[SevenNet-0+D3(BJ) (machine-learned potential)] β-BaHfP2O8: C44 = 40.75 GPa, polycrystalline Poisson's ratio ν (Hill average) = 0.263, polycrystalline P-wave velocity = 5.163 km/s, isotropic aggregate V_S = 2.928 km/s, Debye temperature Θ_D from the average sound velocity = 392.0 K
[Stillinger-Weber (force field)] CdHgZnSe3 (#156): C44 = 21.21 GPa, polycrystalline Poisson's ratio ν (Hill average) = 0.306, polycrystalline P-wave velocity = 3.739 km/s, isotropic aggregate V_S = 1.975 km/s, Debye temperature Θ_D from the average sound velocity = 221.9 K
[PET-MAD-S 1.6 (machine-learned potential)] NaTlI2 (#160): C44 = 5.58 GPa, polycrystalline Poisson's ratio ν (Hill average) = 0.322, polycrystalline P-wave velocity = 2.147 km/s, isotropic aggregate V_S = 1.100 km/s, Debye temperature Θ_D from the average sound velocity = 108.5 K
[PET-OMAD-S (machine-learned potential)] Y3AuAg2 (#164): C44 = 26.86 GPa, polycrystalline Poisson's ratio ν (Hill average) = 0.326, polycrystalline P-wave velocity = 3.720 km/s, isotropic aggregate V_S = 1.890 km/s, Debye temperature Θ_D from the average sound velocity = 222.8 K
[PBEsol] GaAlAsSb (#156): C44 = 26.86 GPa, polycrystalline Poisson's ratio ν (Hill average) = 0.268, empirical-model Hv = 4.942 GPa, polycrystalline P-wave velocity = 4.666 km/s, isotropic aggregate V_S = 2.629 km/s, Debye temperature Θ_D from the average sound velocity = 295.0 K
[MACE-MPA-0 (machine-learned potential)] Lu2AuO2 (#139) (remark: doubtful: it relaxed to a cell whose proportions differ from the given one's by over 8%): C44 = 6.66 GPa, polycrystalline Poisson's ratio ν (Hill average) = 0.347, polycrystalline P-wave velocity = 3.021 km/s, isotropic aggregate V_S = 1.460 km/s, Debye temperature Θ_D from the average sound velocity = 188.3 K
[PET-MAD-S 1.6 (machine-learned potential)] Li2PbF6 (#162): C44 = 48.25 GPa, polycrystalline Poisson's ratio ν (Hill average) = 0.250, polycrystalline P-wave velocity = 4.476 km/s, isotropic aggregate V_S = 2.584 km/s, Debye temperature Θ_D from the average sound velocity = 380.7 K
[PET-OMat-S (machine-learned potential)] LuFeNO (#123): C44 = 79.70 GPa, polycrystalline Poisson's ratio ν (Hill average) = 0.248, polycrystalline P-wave velocity = 5.653 km/s, isotropic aggregate V_S = 3.271 km/s, Debye temperature Θ_D from the average sound velocity = 469.1 K
[PET-OMat-S (machine-learned potential)] Zr2CuHg (P4/mmm): C44 = 48.43 GPa, polycrystalline Poisson's ratio ν (Hill average) = 0.391, polycrystalline P-wave velocity = 3.813 km/s, isotropic aggregate V_S = 1.614 km/s, Debye temperature Θ_D from the average sound velocity = 202.1 K
[PET-MAD-S 1.6 (machine-learned potential)] W4MoC4 (I4/m): C44 = 151.8 GPa, polycrystalline Poisson's ratio ν (Hill average) = 0.288, polycrystalline P-wave velocity = 6.252 km/s, isotropic aggregate V_S = 3.409 km/s, Debye temperature Θ_D from the average sound velocity = 510.2 K
[PET-MAD-S 1.6 (machine-learned potential)] AgF2H (P63/mmc): C44 = 1.91 GPa, polycrystalline Poisson's ratio ν (Hill average) = 0.466, polycrystalline P-wave velocity = 3.385 km/s, isotropic aggregate V_S = 0.856 km/s, Debye temperature Θ_D from the average sound velocity = 121.1 K
[PBEsol] SrReF6 (#148): C44 = 10.60 GPa, largest local spin magnetic moment μ_spin = 1.704 μB, polycrystalline Poisson's ratio ν (Hill average) = 0.015, polycrystalline P-wave velocity = 2.021 km/s, isotropic aggregate V_S = 1.418 km/s, Debye temperature Θ_D from the average sound velocity = 168.1 K
[PBEsol] PtAlSi (#216): C44 = 53.54 GPa, polycrystalline Poisson's ratio ν (Hill average) = 0.385, polycrystalline P-wave velocity = 4.984 km/s, isotropic aggregate V_S = 2.158 km/s, Debye temperature Θ_D from the average sound velocity = 286.9 K
[MACE-MPA-0 (machine-learned potential)] CaAuZn2Pb (#107): C44 = 15.31 GPa, polycrystalline Poisson's ratio ν (Hill average) = 0.379
[Stillinger-Weber (force field)] Zn5STe4 (R3m): C44 = 23.16 GPa, polycrystalline Poisson's ratio ν (Hill average) = 0.329, polycrystalline P-wave velocity = 4.394 km/s, isotropic aggregate V_S = 2.218 km/s, Debye temperature Θ_D from the average sound velocity = 248.2 K
[PET-OMat-S (machine-learned potential)] WPtNi2 (I-4m2): C44 = 114.6 GPa, polycrystalline Poisson's ratio ν (Hill average) = 0.353, polycrystalline P-wave velocity = 4.798 km/s, isotropic aggregate V_S = 2.285 km/s, Debye temperature Θ_D from the average sound velocity = 324.4 K